SrF2 in Fm-3m, #225, (111) surface, fluorite-type structure, 16.7 Å slab relaxed in a 1×1 cell, cut between atomic planes 1.67 Å apart, F-terminated on both sides, outermost F atom by r2SCAN -> atomic displacement along the outward surface normal from the bulk-truncated position -0.05 Å, in-plane displacement from the bulk position 0.00 Å, Bader charge -0.87 e, minimum F-Sr distance 2.496 Å
NiAl in Pm-3m, #221, kink in the [1-11]-directed step bounding the (110) terrace, unreconstructed vicinal (10 7 -2) surface, kink spacing 11.6 Å, terrace width 8.5 Å, kink short by 0.5 Al atoms relative to bulk and terraces, mean over Al atoms with 10 neighbours within 2.98 Å by PBEsol -> outward displacement from the bulk position normal to the vicinal surface 0.08 Å, average relative bond-length change Δd/d_bulk 0.7 %
TiN in Fm-3m, #225, open step along [11-2] on the N-terminated (111) surface, unreconstructed, one layer high, from the vicinal (7 11 9) surface with terraces 13.4 Å wide, lowest-energy edge termination in PBEsol at midway chemical potentials, whose least coordinated atom is N with 3 neighbours, with 1 fewer N atom per period than the crystal and its terraces would have, mean over the N atoms with 3 neighbours within 2.53 Å by PBEsol -> outward displacement from the bulk position normal to the vicinal surface -0.19 Å, average relative bond-length change Δd/d_bulk -9.6 %
Co in P63/mmc, #194, step edge parallel to [0001] between (10-10) terraces, vicinal surface: (3-1-20), unreconstructed, step height: one layer, terrace width: 6.1 Å, terrace termination: short d_12, edge termination: 2nd lowest PBEsol energy, min. CN: 5 (Co), reported site: Co with CN 5, r_cut = 2.92 Å by PBEsol -> outward displacement from the bulk position normal to the vicinal surface -0.21 Å, average relative bond-length change Δd/d_bulk -4.0 %, centroid of the occupied d-projected DOS with respect to E_F -1.99 eV, atomic magnetic moment 1.90 μB
PtSi in Pnma, #62, (001) surface, MnP-type structure (b < a < c), 17.9 Å slab relaxed in a 1×1 cell, cleaved between atomic planes 0.98 Å apart, Si-terminated on both sides, Si atom 1.90 Å below the outermost atom by r2SCAN (remark: in r2SCAN the structure is unstable, or nearly so, even before it's strained) -> atomic displacement along the outward surface normal from the bulk-truncated position 0.12 Å, in-plane displacement from the bulk position 0.13 Å, Bader charge 1.34 e, minimum Si-Pt distance 2.356 Å
HfC in Fm-3m, #225, (111) surface, 16.1 Å slab, relaxed (1×1) cell, cleaved between planes 1.34 Å apart, Hf- and C-terminated faces, C atom 1.91 Å below the topmost atom of the C-terminated face by r2SCAN (remark: r2SCAN probably overstates the clean faces' magnetism; may depend on the slab's thickness) -> atomic displacement along the outward surface normal from the bulk-truncated position 0.01 Å, in-plane displacement from the bulk position 0.00 Å, Bader charge -1.68 e, minimum C-C distance 1.91 Å, atomic magnetic moment 0.00 μB
SiO2 in P3121, #152, (10-10) surface, α-quartz structure, 17.0 Å slab, relaxed in the 1×1 cell, a corrugated cut whose sides interlock by 1.15 Å, with O outermost on both sides, on one of the slab's two faces, for the O atom 1.35 Å below the outermost atom by r2SCAN (remark: the slab may have begun to change phase, so it may depend on the thickness; may depend on the slab's thickness) -> atomic displacement along the outward surface normal from the bulk-truncated position -0.51 Å, in-plane displacement from the bulk position 1.95 Å, Bader charge -1.61 e, minimum O-Si distance 1.63 Å
BeSe in F-43m, #216, (100) surface, relaxed 1×1 slab, t = 18.1 Å, layer spacing d = 1.29 Å at the cut, as-cleaved Se/Be surfaces, uppermost Be on the Be surface by r2SCAN (remark: may depend on the slab's thickness) -> atomic displacement along the outward surface normal from the bulk-truncated position -0.12 Å, in-plane displacement from the bulk position 0.00 Å, Bader charge 1.04 e, minimum Be-Se distance 2.165 Å, atomic magnetic moment 0.24 μB
InAs in F-43m, #216, (111) surface, relaxed 1×1 slab with In and As terminations, thickness 21.2 Å, interlayer spacing at the cut 2.65 Å, outermost In of the In-terminated surface by r2SCAN (remark: may depend on the slab's thickness) -> atomic displacement along the outward surface normal from the bulk-truncated position 0.01 Å, in-plane displacement from the bulk position 0.00 Å, Bader charge 0.60 e, minimum In-As distance 2.635 Å, atomic magnetic moment 0.19 μB